First-principles data

r2SCAN+rVV10//rev-vdW-DF2 run on Ru(C6H6)(chd) adsorbed on Ru/Si-terminated CsCl-type RuSi(110), chd: 1,3-cyclohexadiene (remark: the same calculation in rev-vdW-DF2 missed its lab check on binding energies) finished: ΔG of adsorption at 200 °C and a pressure of 10 Pa, harmonic adsorbate model = 0.35 eV, ΔG of adsorption at 300 °C and a pressure of 10 Pa, harmonic adsorbate model = 0.63 eV, ΔG of adsorption at 400 °C and a pressure of 10 Pa, harmonic adsorbate model = 0.90 eV
LAK on r2SCAN geometries run on amorphous phase of In-Ga-Zn-O with 1:1:4 cation stoichiometry, O atom (bonded to 1 Ga and 3 Zn; 3.18 Å from the defect) at an O vacancy holding one H (charge +1; as H on metal; the missing O was bonded to 1 In, 1 Ga and 2 Zn; nearest metals Ga at 1.9 Å, Zn at 2.0 Å, In at 2.5 Å, Zn at 2.6 Å and Zn at 3.3 Å) (remark: such values missed their lab check; a learned potential made the glass) finished: nuclear quadrupole coupling constant C_Q of ¹⁷O = -2.45 MHz
DFT (LDA) run on monoclinic (P21/c) ZrO2 with Fe on 18.8% of the cation sites and compensating vacancies on 4.69% of the O sites, stress-free, one quasi-random Zr26Fe6O61 cell (remark: not checked against measurements; an electronic state is unsure) finished: ΔE relative to the polar Pca2_1 phase = -54.4 meV per formula unit
scalar-relativistic r2SCAN run on pair of neutral In and Te atoms in vacuum, lowest electronic state found finished: highest occupied orbital eigenvalue ε_H at 2.4 Å = -5.74 eV
B2GP-PLYP-D3(BJ)//ωB97X-D3(BJ) run on the gas-phase dissociative ionization e⁻ + MoCl5(NHMe2) → MoCl4(NHMe2) + Cl⁺ + 2 e⁻ (remark: not checked against measurements) finished: thermodynamic threshold energy at 0 K = 14.85 eV
transition-state theory on r2SCAN+rVV10 (no better than guessing on published processes) run on bare Cu(111) surface versus a methylated amorphous SiO2 surface used to model SiOCH, with 2.8 Si-CH3 and 1.4 OH per nm², initial uptake of RuO4 after the inhibitor butylphosphonic acid (100 Pa; a layer with a one-molecule gap in each cell wherever it stays, which leaves SiOCH with none), precursor at 10 Pa (remark: this method missed its lab check on sticking probabilities; first steps on ideal surfaces, not a film's selectivity; one patch of a glass that a learned potential made; the slab may have a lower form; this approach missed its lab check on selectivity; uptake on Cu(111) is rough; uptake on SiOCH may be too low) finished: log10 of the ratio of the uptake rate on Cu(111) to that on SiOCH at 150 °C = 12.8, log10 of the ratio of the uptake rate on Cu(111) to that on SiOCH at 250 °C = 10.6, log10 of the ratio of the uptake rate on Cu(111) to that on SiOCH at 350 °C = 8.8
rev-vdW-DF2//r2SCAN+rVV10 run on hydroxylated α-Al2O3(0001), with 15.3 bridging OH per nm², reaction O-H* + O-Si(OEt)3* → (O)2Si(OEt)2* + EtOH (later ligand exchange; following O-H* + Si(OEt)4 → O-Si(OEt)3* + EtOH; the grafted Si is bonded to one O of the surface), 1.37 nm² cell (remark: not checked against measurements) finished: ΔE_rxn (separated products) = 1.00 eV, reaction energy to the separated products at the best site found = 0.93 eV, ΔE_r to the adsorbed product state, prior to desorption = 0.33 eV, E_des of the gaseous product = 0.68 eV
RPBE//rev-vdW-DF2 run on Ti-covered Ti5Si3(0001) surface with Si/Ti termination (atomic Ti adlayer), 1.44 nm² cell (remark: not checked against measurements; lies above a mixture of thinner and denser layers in rev-vdW-DF2; its magnetic state may differ from rev-vdW-DF2's) finished: E_form per adsorbate (mean, 6.9 nm⁻², μ_Ti = bulk Ti) = 0.04 eV, E_form per adsorbate (mean, 8.3 nm⁻², μ_Ti = bulk Ti) = 0.08 eV, E_form per adsorbate (mean, 9.7 nm⁻², μ_Ti = bulk Ti) = 0.09 eV, E_form per adsorbate (mean, 11.1 nm⁻², μ_Ti = bulk Ti) = 0.10 eV
rev-vdW-DF2 run on Mo(NH3)/β-Mo2N(001) (mixed Mo/N termination) finished: d_min(Mo_ads-Mo_surf) = 2.53 Å, intramolecular Mo–N bond length of the adsorbed species = 2.24 Å, intramolecular N–H bond length of the adsorbed species = 1.02 Å
DFT-HSE06 run on α-quartz silicon(IV) oxide, Y_Si center, net spin 1 μB at charge 0 and 0 μB at charge -1 (remark: it has rearranged away from the named sites) finished: configuration coordinate displacement ΔQ for the 0/-1 transition = 10.70 amu^½ Å, largest shift in atomic position between the relaxed 0 and -1 charge states = 0.92 Å
transition-state theory on r2SCAN+rVV10 run on clean C54-TiSi2(001) surface, MoCl5 adsorbed on a full inhibitor layer of aniline (bound by aniline → C6H6N* + H*; 4.5 per nm²), less one molecule per cell,, 1.57 nm² cell, gas at 10 Pa (remark: not checked against measurements; the slab has a lower form; with estimated vibrations) finished: log10 of the equilibrium site occupancy (fraction of sites) by the intact molecule at 400 °C, neglecting reactions = 0.0
ωB97X-D3(BJ) run on transition state for the gas-phase ligand-exchange reaction Rh(CH2CHCH2)3 + AlH(CH3)2 → RhH(CH2CHCH2)2 + Al(CH2CHCH2)(CH3)2, singlet path, step 1 of 2 finished: imag. freq. (abs. value) = 286 cm⁻¹, Rh–Al distance for the extra bond between the two reactants = 3.09 Å, MBO of the extra Rh–Al bond between the two reactants = 0.13, net Hirshfeld charge on the first reactant moiety = 0.36 e
r2SCAN ΔSCF on r2SCAN+rVV10 geometries run on F/a-HfO2 at 6.7 F atoms nm⁻², N atom (bonded to 2 C, and to Hf of the surface) of intact adsorbed pyridine, coverage 0.84 per nm² (remark: not checked against measurements; one small patch, and a learned potential made the glass; the surface is metastable, as it has a lower form) finished: core-level N 1s binding-energy shift (relative to N bonded to 2 C in gaseous pyridine) = 0.85 eV, initial-state part of the N 1s shift (relative to N bonded to 2 C in gaseous pyridine) = 2.26 eV, final-state (screening) part of the N 1s shift (relative to N bonded to 2 C in gaseous pyridine) = -1.41 eV
r2SCAN + a Boltzmann size-effect model run on TaPd2 intermetallic (Immm), (010) top surface, current along [100], single crystal with fully diffuse surfaces (remark: not checked against measurements; its bulk resistivity comes from a calculation that missed its lab check) finished: square-wire resistivity at 295 K and 5 nm linewidth = 26.9 μΩ-cm, square-wire resistivity at 295 K and 10 nm linewidth = 19.9 μΩ-cm, square-wire resistivity at 295 K and 20 nm linewidth = 16.3 μΩ-cm
DFT (LDA) run on wurtzite AlN with Ca on 8.33% of the cation sites and Ge on 8.33% of the cation sites, stress-free, one quasi-random Al40Ca4Ge4N48 cell, uniform polarization reversal through the layered hexagonal structure (remark: not checked against measurements) finished: ferroelectric switching barrier = 210.4 meV per formula unit, ΔE between final and initial polarization states, E_final − E_initial, with dopants kept on their original sites = 3.7 meV per formula unit, spontaneous polarization P_s (half the switched charge along c) = 132.8 μC cm⁻²
r2SCAN+rVV10//rev-vdW-DF2 run on conversion of surface-bound TiCpCl3 and AlI2 into surface-bound TiCpCl2 and AlClI2 on aluminum-terminated Al3Ti(110) (remark: the same calculation in rev-vdW-DF2 missed its lab check; may include the slab's own magnetism; the program warned about an electronic state; the path may rise further; only an estimate, as no saddle converged) finished: activation barrier with respect to the separately adsorbed reactants = 0.14 eV